Computed values

We ran PBEsol on HSE06 geometries on aluminum-site zirconium paired with aluminum-site zinc in 2H-aluminum nitride (charge -1, spin 1/2, about Cs symmetry, nucleus: N with 3 Al at 1.84 to 1.87 Å and 1 Zr at 2.13 Å, 2.13 Å from the atom with the most spin, mean of 2 alike) and found that its ¹⁴N Fermi contact hyperfine constant is -1.27 MHz, its nitrogen-14 anisotropic hyperfine parameter (A∥ − a)/2 is 1.56 MHz, its ¹⁴N nuclear quadrupole coupling constant is -0.65 MHz and its integrated spin magnetization in the atom's Voronoi volume is 0.047 electrons.